First-principles data

Au3SnSb2 (gold tin antimonide) [I4/mmm, tetragonal] / r²SCAN / electronic DOS at the Fermi energy: 0.34 per eV per atom
Ba2In3Ge [Pmm2] / r²SCAN / electronic DOS at the Fermi energy: 0.40 per eV per atom
intermetallic Ca3Au3Al [C2/m, monoclinic] / r²SCAN / electronic DOS at the Fermi energy: 0.54 per eV per atom
intermetallic Sc2Au2Zn [P4/mbm, tetragonal] / r²SCAN / electronic DOS at the Fermi energy: 0.80 per eV per atom